DFT results

Compound  Symmetry  Theory  Energy of formation [eV per atom]
Al2 As5 In4 N1  P3m1  N12  -0.10
Cu3 Mo3 Pt2  R32  r²SCAN+rVV10  0.12